Computed values

At the rVV10 level, monoclinic Si2H2Cl4 (P21/c) (remark: doubtful) shows an average electron effective mass of 1.77 m0.
At the SCAN+rVV10 level, monoclinic ZnCdS4 (P21/c) (remark: doubtful) shows an average electron effective mass of 0.52 m0.
At the HSE06+D3 level, tetragonal CClN (I4mm) (P = 1.5 GPa) shows an average electron effective mass of 1.10 m0.
At the PBEsol level, KTlIn2ICl3 (Pm) shows an average electron effective mass of 0.65 m0.